Computed values

Compound  Symmetry  Case  Functional  Remark  Result  measured
rocksalt titanium nitride  -  (001) surface plane, thickness t = 6.3 Å  DFT-LDA  -  work function 3.2 eV  TiN (Fm-3m): work function 4.6 eV
niningerite (magnesium sulfide)  -  (001) surface plane, thickness t = 12.9 Å  r2SCAN meta-GGA  -  ionization potential 5.7 eV  -
RbTlO  P4/nmm  (100) surface plane, thickness t = 7.6 Å  DFT (PBEsol)  -  electron affinity 2.8 eV  -
Ni2CuIn  P-6m2  -  DFT (PBEsol)  -  formation energy 0.1 eV per atom  -
ordered In0.5Ga0.5P0.25Sb0.75  R3m  substitutional lead on the gallium site (PbGa) (next to 3 P and 1 Sb), Pb doping level: 12.5%  r2SCAN meta-GGA  -  density of states within about 0.4 eV of the Fermi level 0.134 states/eV per atom  -
NiBr2 (nickel bromide)  R-3m  two-dimensional structure, 3 monolayers  rVV10  -  cleavage energy 0.3 J/m²  -
LaRu3Si2  P6/mmm  substitutional zirconium on the lanthanum site (ZrLa), site fraction 1/9  DFT (PBEsol)  -  lattice constant a 5.603 Å; lattice constant c 3.565 Å; change in volume per atom -1.103 %  -
ordered In0.25Ga0.5Al0.25P  P-4m2  neutral aluminum antisite on the indium site (AlIn), 32-atom supercell, referenced to the pure elements  DFT-LDA  doubtful: it includes the strain energy of another functional's geometry  formation energy -0.8 eV  -
TlPb  R-3m  (11-20) surface plane, thickness t = 10.3 Å  DFT (PBEsol)  doubtful: it includes the strain energy of another functional's geometry  surface energy 0.4 J/m²  -
NaAgSc2Te2Se2  P4/mmm  substitutional zinc on the silver site (ZnAg), site fraction 1/4  DFT (PBE)  -  density of states within about 0.4 eV of the Fermi level 0.275 states/eV per atom  -
WTi5C6  C2/m  (100) surface, 12.8 Å film  r2SCAN meta-GGA  -  calculated band gap 0.0 eV  -
CuSe2  Pnnm  (010) surface, 18.7 Å film  DFT (PBEsol)  -  density of states within about 0.2 eV of the Fermi level 0.523 states/eV per atom  -
NaBiF4 (sodium bismuth fluoride)  R-3m  (11-20) surface plane, thickness t = 8.0 Å  rSCAN  doubtful: it includes the strain energy of another functional's geometry  surface energy 0.3 J/m²  -
HfO2  P42/nmc  -  DFT-LDA  doubtful: it includes the strain energy of another functional's geometry  formation energy -4.0 eV per atom  HfO2 (phase not stated): formation enthalpy -3.845 eV/atom (298 K)
ordered GaSe0.5S0.5  -  two-dimensional structure  DFT (PBE)  doubtful  ionization potential 6.0 eV  -
Cd5SeTe4  R3m  (11-20) surface, 4.6 Å film  DFT (PBE)  -  surface energy 0.2 J/m²  -
WNb2VO8  Pmmm  -  DFT (PBE)  doubtful: the cell and its end members may not have kept one structure  energy of mixing from WV3O8 and WNb3O8 in the Pmmm structure -0.149 meV/atom  -
LiLaIn6  P4/mmm  neutral In vacancy (next to 8 In and 4 La), 32-atom cell  r2SCAN meta-GGA  -  density of states within about 0.4 eV of the Fermi level 0.455 states/eV per atom  -
ordered AlP0.5As0.25Sb0.25  Pm  substitutional germanium on the arsenic site (GeAs), site fraction 1/4  r2SCAN meta-GGA  doubtful  substitution energy 1.8 eV  -
ZrRuSi2  Pmc2_1  (010) surface plane, thickness t = 21.2 Å  DFT (PBEsol)  -  surface energy 2.7 J/m²  -
ordered Sn0.25Si0.75  Pmn2_1  (100) surface plane, 4.0 Å thick hydrogen-passivated film  HSE06@PBE  -  calculated band gap 2.7 eV  -
ordered HfS0.5SeTe0.5  -  substitutional niobium on the hafnium site (NbHf) (next to 2 S, 2 Se and 2 Te) in a sheet, Nb doping level: 8.33%  r2SCAN meta-GGA  -  density of states within about 0.4 eV of the Fermi level 0.248 states/eV per atom  -
BaGa4Sn  P3m1  -  DFT (PBEsol)  -  density of states within about 0.4 eV of the Fermi level 0.420 states/eV per atom  -
Be4La2YScO10  P1  -  DFT-LDA  -  calculated band gap 4.2 eV  -